Simulation summary

Task: estimate the DFT (PBE) result for monoclinic TaTiLuO6 (Cc).
Answer: formation energy -3.12 eV/atom